Computed values

SevenNet-l3i5+D3(BJ) (machine-learned potential) run on Ga4In2N5As (No. 143), neutral N-site vacancy (next to 3 Ga and 1 In), 36-atom cell, from the pure elements finished: formation energy = 2.3 eV